DFT results

Calculations on P-4m2 InGaSb2(100) [zincblende (110)] on I-42d AgAlTe2(110), fit 4 with r²SCAN+rVV10 yield a W_sep of 0.46 J/m2, a min. cross-interface atomic distance of 2.62 Å and a potential step due to the interface dipole of -0.19 eV.
With r²SCAN+rVV10, we obtain for the 1L phosphorene/W(111) interface (remark: the sheet didn't stay whole) a rigid work of separation of 5.916 J/m2, an interlayer distance of 1.458 Å, a work function Φ of the contact of 4.223 eV and a vacuum level with the sheet relative to that without it of 0.599 eV.
With r²SCAN with HSE06 band edges, we obtain for the amorphous HfSiO4/PbPt interface (remark: a learned potential made the glass; doubtful) a Schottky barrier Φ_p of 4.399 eV.
With r2SCAN, we obtain for Y3Ge5 on ZnSe(001) an interfacial energy σ of -0.96 J/m2.
With r²SCAN+rVV10 with HSE06 band edges, we obtain for trigonal HfS2(0001) grown on cubic Li2AgSb(110) a valence-band offset (film minus the substrate) of -1.97 eV and a conduction-band offset (film minus the substrate) of -0.79 eV.
With HSE06, we obtain for Ga in place of Si at the interface of NiSi(010) on Si(001) (1.69×10¹⁴ per cm²) (remark: an idealized interface; the same calculation in r2SCAN failed its lab check) a segregation energy relative to bulk silicon of -1.23 eV, a dopant energy at the interface relative to that in bulk NiSi of -0.23 eV, a transfer energy from bulk Si to bulk NiSi of -0.99 eV and a change in the conduction-band Schottky barrier with dopant segregation (doped − undoped) of 0.03 eV.
With r²SCAN+rVV10, we obtain for hexagonal MoS2(0001) on a cubic GaSb(111)A substrate a W_sep of 0.36 J/m2, a smallest cross-interface atomic separation of 3.14 Å and an interfacial dipole shift of 0.69 eV.
With r2SCAN, we obtain for the La impurity in Cu at T = 900 K a grain boundary segregation free energy of -1.853 eV, a most negative segregation energy of -2.425 eV and a volume change per dissolved impurity atom of 22.437 Å3.
With r2SCAN, we obtain for a Dy/BAs(001) Schottky contact an interfacial energy σ of -1.88 J/m2.
Calculations on Au(111) bonded to HfGeO4(112) with r²SCAN+rVV10 with HSE06 band edges yield a Schottky barrier Φ_n of 3.40 eV.
Calculations on Pnnm Ti2Se(010) on P63mc InN(10-10) with r²SCAN+rVV10 with HSE06 band edges (remark: this method failed a lab check: a barrier's change between two metals on one substrate) yield a Schottky barrier Φ_n of -0.73 eV and a Schottky barrier Φ_p of 1.41 eV.
Calculations on cubic Nb3Al2C(100) on a fcc Co(100) substrate with r²SCAN+rVV10 yield a W_sep of 3.98 J/m2, a smallest cross-interface atomic separation of 1.94 Å and a contact potential difference Φ(film) − Φ(substrate) of -0.29 eV.
Calculations on the amorphous Al2O3/largely disordered Tl interface, interfacial oxygen 7 nm⁻² with r²SCAN with HSE06 band edges (remark: a learned potential made the glass; doubtful) yield a Schottky barrier Φ_p of 3.187 eV.
With r2SCAN, we obtain for an IrTe2/Si(111) Schottky contact an interfacial energy σ of 0.12 J/m2.
Calculations on chalcopyrite CuAlTe2(110) grown on cubic InP(110) with r²SCAN+rVV10 with dielectric-dependent hybrid r²SCAN band edges yield a valence-band offset (film minus the substrate) of 0.49 eV.
Calculations on Al0.9375Ga0.0625P/GaP on GaP(110) with HSE06 + spin-orbit coupling yield a conduction-band offset (second layer minus the first layer) of 0.568 eV, a valence-band offset (first layer minus the second layer) of -0.541 eV, a calculated band gap E_g of the first layer of 2.192 eV and a calculated band gap E_g of the second layer of 2.218 eV.
With r²SCAN+rVV10, we obtain for tetragonal W5Si3(100) on an orthorhombic RuSb2(101) substrate (remark: this method failed a lab check: work of separation) a W_sep of 2.53 J/m2.
Calculations on the amorphous Al2O3/Sc interface with r2SCAN (remark: a learned potential made the glass; this method failed a lab check: effective work function on HfO₂) yield an effective work function (EWF) of 3.466 eV.
Calculations on D88 Ti5Si3(0001) on a NaTl-type LiGa(111) substrate with r²SCAN+rVV10 yield a W_sep of 2.69 J/m2, a smallest cross-interface atomic separation of 2.48 Å and a contact potential difference Φ(film) − Φ(substrate) of -0.19 eV.
Calculations on CdTe0.9375Se0.0625/Hg0.125Cd0.875S0.125Te0.875 grown on CdTe(001) with HSE06 + spin-orbit coupling yield a conduction-band offset (second layer minus the first layer) of -0.251 eV, a valence-band offset (first layer minus the second layer) of -0.060 eV, a calculated band gap E_g of the first layer of 1.199 eV and a calculated band gap E_g of the second layer of 0.888 eV.
With r²SCAN+rVV10, we obtain for L21 Co2FeAl(100) on an orthorhombic InGaN2(100) [wurtzite (11-20)] substrate a smallest cross-interface atomic separation of 1.89 Å and an interfacial dipole shift of -0.74 eV.
With r2SCAN, we obtain for a CoSn2/AlN(0001) Schottky contact an interfacial energy σ of 1.84 J/m2.
With r²SCAN with HSE06 band edges, we obtain for the amorphous SiO2/Ag3Sr interface (remark: a learned potential made the glass; doubtful) a Schottky barrier Φ_p of 6.293 eV.
With r²SCAN+rVV10 with HSE06 band edges, we obtain for tetragonal Na2HgO2(001) grown on rhombohedral NaTmS2(0001) (remark: 4f levels left out) a valence-band offset (film minus the substrate) of -0.45 eV and a conduction-band offset (film minus the substrate) of -0.83 eV.